First-principles data

* short-circuited TiN(111)/ZrO₂(001)/TiN(111) capacitor with a polar Pca2_1 film and Ti-terminated electrodes, 8 cation planes thick, rock-salt TiN strained to fit the film, abrupt single-domain model, polarization counted from cubic fluorite, with 1/2 O removed and 1/2 N added for each outermost cation at its top interface, polarized toward the top interface: RPBE on r2SCAN+rVV10 geometries (remark: not checked against measurements; a band edge is near the Fermi level in r2SCAN+rVV10, so carriers may spill into the film; electrons in the film probably pin an interface's barrier; a band edge is near the Fermi level in r2SCAN+rVV10, so carriers may spill into the film in the reference capacitor; electrons in the film probably pin an interface's barrier in the reference capacitor) shift of the top interface's electron barrier from the stoichiometric interface's -0.07 eV
* shorted Hf₀.₅Zr₀.₅O₂ FeCAP (Pca21 phase, (001) orientation) with RuAl(110) on both sides, 8 cation planes thick, ordered alloy, CsCl-type RuAl strained to fit the film, abrupt single-domain model, polarization counted from cubic fluorite, with 1/2 O removed for each outermost cation at its top interface, polarized toward the top interface: r2SCAN+rVV10 (remark: not checked against measurements) shift of the top interface's electron barrier from the stoichiometric interface's -0.04 eV
* short-circuited Ir/o-Hf₀.₅Zr₀.₅O₂/Ir heterostructure (polar Pca2_1 phase, all layers (111)-oriented), 6 cation planes thick, ordered alloy, fcc Ir strained to fit the film, abrupt single-domain model, polarization counted from cubic fluorite, with 1/2 O removed for each outermost cation at its top interface, polarized away from the top interface: TASK on r2SCAN+rVV10 geometries (remark: not checked against measurements) shift of the top interface's electron barrier from the stoichiometric interface's -0.20 eV
* a shorted capacitor of wurtzite Al0.67Sc0.33N (0001) between Pt(111) electrodes, 8 cation planes thick, ordered alloy with zigzag chains of the rarer cation, fcc Pt strained to fit the film, single domain, with 1/3 O added for each outermost cation at its top interface, polarized toward the top interface: LDA on r2SCAN+rVV10 geometries (remark: not checked against measurements; an interface reacted) shift of the top interface's electron barrier from the stoichiometric interface's -1.16 eV
* short-circuited TiN(111)/Hf₀.₅Zr₀.₅O₂(001)/TiN(111) capacitor with a polar Pca2_1 film and Ti-terminated electrodes, 8 cation planes thick, ordered alloy, rock-salt TiN strained to fit the film, abrupt single-domain model, polarization counted from cubic fluorite, with Zr in place of all the outermost cations at its top interface, polarized away from the top interface: TASK on r2SCAN+rVV10 geometries (remark: not checked against measurements; the film became distorted at an interface; the reference film became distorted at an interface) shift of the top interface's electron barrier from the stoichiometric interface's 0.03 eV